{"compound": "KCuZrSe3", "space_group": "No. 65", "method": "a calculation of effective masses (r²SCAN on HSE06's structure, without spin-orbit coupling)", "remark": "or more", "m_h* along the heaviest direction [m₀]": 50}
{"compound": "KZn2As2", "space_group": "No. 139", "method": "rev-vdW-DF2", "ΔH_f [eV per atom]": -0.34}
{"compound": "NaZn2InTe4", "space_group": "No. 121", "method": "r²SCAN, of the electrons alone, at long wavelengths", "refractive index anisotropy (Δn)": 0.061, "index of refraction (n)": 2.662}
{"compound": "KLaS2", "space_group": "No. 166", "method": "r2SCAN", "high-frequency dielectric constant ε_∞ (r2SCAN)": 4.35}
{"compound": "ThH2Br2", "space_group": "No. 186", "method": "optB86b-vdW", "magnetic moment per atom [Bohr magnetons per atom]": 0.00}
{"compound": "Ca2IrH6", "space_group": "No. 225", "method": "PBEsol", "computed energy band gap [eV]": 0.00}
{"compound": "Hg2SnF6", "space_group": "No. 139", "method": "r2SCAN", "magnetic moment per atom [Bohr magnetons per atom]": 0.00}
{"compound": "Hg6In5", "space_group": "No. 123", "method": "r2SCAN", "computed energy band gap [eV]": 0.00}
{"compound": "LuScNi2B8", "space_group": "Amm2", "method": "r2SCAN", "ΔH_f [eV per atom]": -0.59}
{"compound": "GeNF", "space_group": "No. 29", "method": "r2SCAN", "minimum vertical gap E_g,dir of the model's initial r²SCAN bands [eV]": 3.63}
{"compound": "Li2PbSiO4", "space_group": "No. 31", "method": "r2SCAN", "magnetic moment per atom [Bohr magnetons per atom]": 0.00}
{"compound": "Na2SrTa2O7", "space_group": "No. 139", "method": "r2SCAN", "ΔH_f [eV per atom]": -2.95}